DFT results

1. beta-Ga₂O₃, Li–S defect pair (Li_Ga–S_O), charge -1, spin 1/2, on the Ga site with 4 O at a mean 1.84 Å and the O site with 3 Ga at a mean 1.91 Å, about Cs symmetry, nucleus: S with 2 Ga at 2.30 Å and 1 Li at 2.37 Å, part of the defect and with the most spin: PBEsol on HSE06 geometries (remark: this charge is never the stable one; the isotropic part lacks core polarization) isotropic hyperfine parameter a for ³³S 18.0 MHz, anisotropic ³³S hyperfine parameter b (A∥ = a + 2b) 62.8 MHz
2. alpha-quartz SiO₂ in P3₂21, C–S defect pair (C_Si–S_O), charge -1, spin 1/2, about C1 symmetry, nucleus: S with 1 Si at 1.97 Å, part of the defect, 3.05 Å from the atom with the most spin: DD-PBE0 on HSE06 geometries (remark: a lower, rearranged state exists; the isotropic part lacks core polarization) isotropic hyperfine parameter a for ³³S 6.12 MHz, anisotropic ³³S hyperfine parameter b (A∥ = a + 2b) 0.44 MHz